DFT results

Crystal & Symmetry & Functional & Result \\
\hline
Ag$_{2}$Zr$_{3}$OF$_{12}$ & R-3m & DFT (r2SCAN) & compression modulus 82 GPa \\
La5SbTe4 & I4/mmm & r2SCAN+rVV10 & optical absorption per unit volume of a small spherical particle in water between 400 and 700 nm 15 μm²/μm³; optical absorption per unit volume of a small spherical particle in water between 700 and 1350 nm 22 μm²/μm³ \\
MgCrV(PO$_{4}$)$_{2}$F$_{2}$ & P1 & r2SCAN+U shifted to the HSE06 gap & refractive index at 589 nm at 3° to the c axis 1.67; index of refraction at 41° to the a-axis for a wavelength of 589 nm 1.74; index of refraction at 589 nm along a principal axis tilted 53° from b 1.76 \\
BaSrMgP2 & Cmc21 & r2SCAN+rVV10 & VB1–VB2 splitting 0.09 eV \\
C$_{30}$H$_{28}$CuN$_{8}$O$_{6}$S$_{2}$ & P-1 & r2SCAN+rVV10 & elastic constant C$_{11}$ 22.5 GPa; elastic constant C$_{12}$ 11.5 GPa; elastic constant C$_{13}$ 9.5 GPa; elastic constant C$_{22}$ 16.8 GPa; elastic constant C$_{23}$ 11.0 GPa; elastic constant C$_{33}$ 15.1 GPa \\
Rb$_{5}$CoO$_{2}$Se & P4/mmm & r2SCAN+rVV10 & average Bader charge of Rb 0.77 e; average Bader charge of Co 0.31 e; average Bader charge of O -1.32 e; average Bader charge of Se -1.52 e \\
CsHgBr$_{3}$ & Pm-3m & r2SCAN+rVV10 & unscreened Drude plasma frequency ħω_p 1.40 eV; lowest plasmon energy 0.60 eV; interband threshold energy E$_{ib}$ 1.11 eV; above-plasmon transparency window width 0.52 eV; opaque-surface solar absorptance α$_{sol}$ 84 %; visible light transmittance of a 10 nm film 81 % \\
K$_{3}$ScZr$_{2}$S$_{6}$ & C2/m & DFT (r2SCAN) & imaginary part of the interband dielectric function at 3 eV 6.3; imaginary part of the interband dielectric function at 5 eV 3.0 \\